Crystal & Space group & Case & Theory & Remark & Change in the work of rigid separation from the pure host value, per antimony atom [eV] & Ideal cleavage strength (rigid separation, estimated at the opening where the r2SCAN stress peaks) [GPa] & Relative change in peak traction compared with the pure crystal, estimated at the r2SCAN peak opening [%] \\
\hline
Si & Fd-3m, cubic & (111) cleavage through a layer of substitutional Sb on Si sites, 1.95 Sb per nm² or 1 per 4 primitive cells of the plane, neutral cell, cut between atomic planes 2.36 Å apart & r²SCAN+rVV10 on r²SCAN geometries & not checked against measurements & -1.60 & 19.6 & -13.8 \\